Within r2SCAN meta-GGA, cubic Hg3CdO4 in P-43m is found to have an average volume per atom of 17 Å^3/atom.
Within r2SCAN meta-GGA, a (203)-oriented surface of monoclinic Zr6Ti2Re in C2/m is found to have a surface energy γ of 1.8 J m⁻².
Within r2SCAN meta-GGA, the (001) surface of Ti2PoO6 in C2/m is found to have a surface energy γ of 0.9 J m⁻².
Within PBE0, hexagonal LuScO3 in P6_3cm is found to have a total magnetic moment per atom of 0.0 μB/atom.
Within a learned potential, on a structure that the potential relaxed and DFT didn't, trigonal Zr11Al7 in P-31m is found to have a volume of the MLFF-optimized structure without DFT optimization of 19.91 Å^3/atom, an E_f (MLIP energy and geometry, not DFT-relaxed) of -0.398 eV atom⁻¹ and a ML-potential decomposition energy (negative if stable, structure relaxed by the potential and not by DFT) of 42 meV per atom.
Zn(OH)2·H2O in P1 was studied in HSE06 hybrid DFT, where its computed band gap equals 5.2 eV.
The (012) surface of Tl2MgNiAl10F36 in P-1 was studied in r2SCAN meta-GGA (remark: may be polar), where its surface energy γ equals 0.8 J m⁻².
rhombohedral ThMo6Se2S6 in R-3 was studied in r2SCAN meta-GGA, where its E_form equals -1.0 eV atom⁻¹.
Within r2SCAN meta-GGA, tetragonal Li2SrPbV2O8 in P-4 is found to have a modulus of rigidity of 15 GPa and a tensile modulus of 41 GPa.
tetragonal HgAl2SiSb4 in I-4 was studied in r2SCAN meta-GGA, where its bulk modulus equals 54 GPa.
tetragonal La3Mg in I4/mmm was studied in r2SCAN meta-GGA, where its energy relative to the most stable decomposition products equals 35 meV per atom and its N(E_F) equals 1.18 per eV per atom.
triclinic Tl2Hg4AlBr4Cl5 in P1 was studied in HSEsol (remark: without LO-TO splitting), where its ω_max(Γ) equals 508 cm-1.
Li4Pd2GeTe in P-4m2 was studied in r2SCAN+rVV10, where its ρ equals 6.09 g/cm³, its energy relative to the most stable decomposition products equals 130 meV per atom, its cohesive energy (E_coh) equals 3.40 eV atom⁻¹ and its N(E_F) equals 0.24 per eV per atom.
Within r2SCAN meta-GGA, triclinic InGaAl5Sb5As2 in P1 is found to have an average volume per atom of 28 Å^3/atom.
Within GGA-PBEsol, rhombohedral AgZn2Al in R-3m is found to have a total magnetic moment per atom of 0.0 μB/atom.
Within r2SCAN+rVV10, rhombohedral ZnBeTe2 in R3m (temperature: 300) is found to have a r2SCAN-BTE phonon thermal conductivity at 300 K, maximised over all directions of 23.39 W/m-K, an average LTC at 300 K excluding isotope scattering, from r2SCAN Boltzmann transport calculations of 23.99 W/m-K, a relative weight of four-phonon processes in the scattering of heat-conducting phonons at 300 K (r2SCAN Boltzmann transport) of 12.8 %, a Λ_50 at 300 K (phonon BTE, r2SCAN) of 155.9 nm, a κ_lat along the a axis at 300 K from the phonon Boltzmann equation in r2SCAN of 23.39 W/m-K and a κ_lat,b (300 K, BTE, r2SCAN) of 23.39 W/m-K.
1T-Ta2CS2 was studied in r2SCAN meta-GGA, where its reflectivity difference ΔR between polarisations at λ = 633 nm equals 19 points.
Within Boltzmann equation in r2SCAN+rVV10, monoclinic KAsS2 in C2/c (temperature: 300) is found to have a lattice thermal conductivity (κ_xx + κ_yy + κ_zz)/3 at 300 K (r2SCAN, BTE) of 0.53 W/m-K, a lattice contribution to the thermal conductivity along the least conducting axis at 300 K, calculated by solving the BTE with the r²SCAN functional of 0.40 W/m-K, a ratio of maximum to minimum directional lattice thermal conductivity at 300 K from the Boltzmann transport equation with the r2SCAN functional of 1.48, a r2SCAN+vdW average phonon linewidth-to-frequency ratio at 300 K of 5.5 % and a coherence fraction κ_C/(κ_P + κ_C) at 300 K in vdW-corrected r2SCAN of 52 %.
trigonal Fe3Ga2Te3 in P-3m1 was studied in r2SCAN meta-GGA (remark: the magnetic order is undecided), where its maximum magnetic moment on an individual atom equals 2.84 Bohr magnetons, its net magnetization equals 0.46 T, its absolute value of the spin polarization at E_F equals 11 % and its energy change from FM to the most stable non-FM ordering equals 0.0 meV per magnetic atom.
BaNb2O4 in Pmmn was studied in r2SCAN+rVV10, where its average volume per atom equals 14 Å^3/atom.
Within Meep, on r2SCAN, LaThSbS in R3m is found to have a wire-grid polarisation extinction ratio for 193 nm light of 26.7 dB and an optical transmission through the wire-grid polarizer (WGP) at 193 nm of 28 %.
rhombohedral Al3O3N in R-3m was studied in r2SCAN meta-GGA, where its E_form equals -2.8 eV atom⁻¹.
Within r2SCAN+U, monoclinic Na2NiTiO4 in P2/c is found to have a bulk modulus of 126 GPa.
Within r2SCAN meta-GGA, Ti7NbN8SBr7 in P4mm is found to have an average volume per atom of 22 Å^3/atom.
Within r2SCAN+rVV10, rhombohedral PbBi2S4 in R-3m is found to have a total magnetic moment per atom of 0.0 μB/atom.
Within r2SCAN+U, hexagonal Cu3Sc2AlO6 in P6_3/mcm is found to have a ρ of 4.74 g/cm³ and an energy relative to the most stable decomposition products of 33 meV per atom.
triclinic K7Ba5Cu7O12 in P-1 was studied in r2SCAN+U, where its ρ equals 4.34 g/cm³ and its energy relative to the most stable decomposition products equals 9 meV per atom.
Within r2SCAN+DMFT at 600 K with a fixed double counting, paramagnetic, with an assumed rate for phonons, YCo2Ge in Pnma (double counting: fixed, bands: r2scan, kelvin: 600) (remark: with mostly assumed scattering) is found to have a ρ(T = 600 K) calculated within DMFT of 105 μΩ-cm.
monoclinic Sr4Cu2O7 in P2_1/c was studied in r2SCAN+U, where its total magnetic moment per atom equals 0.0 μB/atom.
Ag2AlBTe4 in I-4 was studied in r2SCAN meta-GGA, where its E_form equals -0.1 eV atom⁻¹.
Within r2SCAN+rVV10, trigonal BiInSi2Te6 in P312 is found to have a total magnetic moment per atom of 0.0 μB/atom.
rhombohedral BiAuTe2 in R3m was studied in GGA-PBEsol, where its ρ equals 8.50 g/cm³, its energy relative to the most stable decomposition products equals 97 meV per atom and its N(E_F) equals 0.05 per eV per atom.